Calculated properties

formula & symmetry & case & method & remark & result & expt. \\
\hline
rhombohedral MgAcSnBr & R-3m & - & r²SCAN+D3(BJ) & - & softest optical mode frequency at q = 0 (negative if unstable) 35.50 cm-1 & - \\
CdY4Zn2Al & R-3m & - & PBEsol & - & softest optical mode frequency at q = 0 (negative if unstable) 81.28 cm-1; 300 K lattice-scattering resistivity in the basal plane 57.22 uOhm cm; ρc (phonon-limited, 300 K) 83.96 uOhm cm; electron-phonon coupling constant λ 0.378; electron mean free path at 300 K 3.290 nm & - \\
hexagonal-diamond germanium & P63/mmc & strained +1.5% in shear between [0001] and [11-20] & MACE-MPA-0+D3(BJ) (machine-learned potential) & - & softest optical mode frequency at q = 0 (negative if unstable) 73.44 cm-1 & - \\
orthorhombic Zn2Al2O5 & Ima2 & - & r2SCAN & - & softest optical mode frequency at q = 0 (negative if unstable) -90.28 cm-1; ε∞ (isotropic average) 3.623; directionally averaged long-wavelength refractive index 1.903 & - \\
double perovskite Sr2AlTaO6 & Fm-3m & - & BEEF-vdW & - & softest optical mode frequency at q = 0 (negative if unstable) 29.65 cm-1 & - \\
tetragonal CsF2 & I4/mmm & - & PBEsol & - & softest optical mode frequency at q = 0 (negative if unstable) 109.1 cm-1 & - \\
hexagonal ScRhGa & P-6m2 & - & HSE06 & - & softest optical mode frequency at q = 0 (negative if unstable) 94.88 cm-1 & - \\
Zr3S2Se4 & P-3m1 & +1% biaxial strain in the (0001) plane & GFN1-xTB (tight binding) & doubtful: it relaxed to a cell whose proportions differ from the given one's by over 8% & softest optical mode frequency at q = 0 (negative if unstable) 19.13 cm-1 & - \\
tetragonal Y6Hg2AlIn3 & I4mm & - & PBEsol & - & softest optical mode frequency at q = 0 (negative if unstable) 39.95 cm-1 & - \\
monoclinic Zr2InS4 & P2/m & - & PBEsol & - & softest optical mode frequency at q = 0 (negative if unstable) 30.46 cm-1; electron-phonon coupling constant λ 0.516; electron mean free path at 300 K 3.481 nm & - \\
Sn2Ge5Si & P3m1 & +3% uniaxial strain along [0001] & LDA & - & softest optical mode frequency at q = 0 (negative if unstable) 44.28 cm-1 & - \\
tetragonal K2TiBr4Cl2 & I4/mmm & - & PBEsol & - & softest optical mode frequency at q = 0 (negative if unstable) -32.77 cm-1; ε∞ (isotropic average) 4.157; directionally averaged long-wavelength refractive index 2.039 & - \\
tetragonal NbSiP & P4/nmm & strained +3% in shear between [001] and [110] & HSE06 & - & softest optical mode frequency at q = 0 (negative if unstable) 129.3 cm-1 & - \\
lautite (CuAsS) & - & - & r2SCAN & - & softest optical mode frequency at q = 0 (negative if unstable) 44.62 cm-1; lattice thermal conductivity at 300 K, averaged over x, y and z 8.705 W/m-K; isotopically pure lattice thermal conductivity κ_pure at 300 K, averaged over x, y and z 8.746 W/m-K & - \\
rhombohedral LiCdTeI & R3m & - & PET-OMat-S+D3(BJ) (machine-learned potential) & - & softest optical mode frequency at q = 0 (negative if unstable) 24.73 cm-1; lattice thermal conductivity at 300 K, averaged over x, y and z 1.997 W/m-K; phonon thermal conductivity κph in the plane normal to c at 300 K 2.296 W/m-K; lattice thermal conductivity κL along c at 300 K 1.399 W/m-K; isotopically pure lattice thermal conductivity κ_pure at 300 K, averaged over x, y and z 2.006 W/m-K & - \\
W5Pt & Cmmm & - & PBEsol & - & softest optical mode frequency at q = 0 (negative if unstable) 49.57 cm-1 & - \\
orthorhombic Sc4As3S & Cmmm & (001) in-plane biaxial strain of +2%, no out-of-plane cell relaxation & HSE06 & - & softest optical mode frequency at q = 0 (negative if unstable) 109.9 cm-1 & - \\
monoclinic TlHfS2Cl & P21/m & +1.5% uniaxial deformation along [010] & PBEsol & - & softest optical mode frequency at q = 0 (negative if unstable) 26.62 cm-1 & - \\
VPd3Au2 & Cmmm & - & SevenNet-l3i5 (machine-learned potential) & not the ground state & softest optical mode frequency at q = 0 (negative if unstable) 63.64 cm-1 & - \\
SnHfSi2O7 & C2 & - & r2SCAN & - & softest optical mode frequency at q = 0 (negative if unstable) 45.11 cm-1; ε∞ (isotropic average) 3.822; directionally averaged long-wavelength refractive index 1.955 & - \\
monoclinic V3IrRh2 & C2/m & - & PET-OMat-S (machine-learned potential) & - & softest optical mode frequency at q = 0 (negative if unstable) 68.20 cm-1 & - \\
tetragonal AuGaSe2 & P-4m2 & - & SevenNet-l3i5 (machine-learned potential) & - & softest optical mode frequency at q = 0 (negative if unstable) -35.44 cm-1 & - \\
AgCuAl2 & I4/mmm & - & PBEsol & - & softest optical mode frequency at q = 0 (negative if unstable) 104.9 cm-1 & - \\
hcp silver & - & +1% biaxial strain parallel to (11-20) & r2SCAN & - & softest optical mode frequency at q = 0 (negative if unstable) 58.66 cm-1 & - \\
trigonal Ca3Mg2Cu2As4 & P-3m1 & at the lattice parameters of Sr3Mg2Cu2As4 & r2SCAN & - & softest optical mode frequency at q = 0 (negative if unstable) 49.62 cm-1 & - \\
BFCl2 & Cmcm & at 6 GPa & rVV10 & - & softest optical mode frequency at q = 0 (negative if unstable) 76.53 cm-1 & - \\
orthorhombic strontium orthosilicate (Sr2SiO4) & Fddd & - & r2SCAN & - & softest optical mode frequency at q = 0 (negative if unstable) 66.25 cm-1; ε∞ (isotropic average) 2.907; directionally averaged long-wavelength refractive index 1.705 & Sr2SiO4 (phase not stated): refractive index = 1.722 (at 656.3 nm, least principal value) \\
trigonal TiCuAl3 & P3m1 & - & EAM (force field) & - & softest optical mode frequency at q = 0 (negative if unstable) 90.50 cm-1 & - \\
tetragonal SrLu2S2H4 & I4/mmm & +0.5% uniaxial deformation along [100] & HSE06 & - & softest optical mode frequency at q = 0 (negative if unstable) 69.81 cm-1 & - \\
tetragonal Sc2CuIn & P4/mmm & at 1 GPa & PET-OMAD-S (machine-learned potential) & - & softest optical mode frequency at q = 0 (negative if unstable) 108.4 cm-1 & - \\
orthorhombic V3Ru & Immm & - & PBEsol & - & softest optical mode frequency at q = 0 (negative if unstable) 197.6 cm-1 & - \\
tetragonal Ag2Bi2O2SSe & P4mm & - & vdW-DF2 & - & softest optical mode frequency at q = 0 (negative if unstable) -62.29 cm-1 & - \\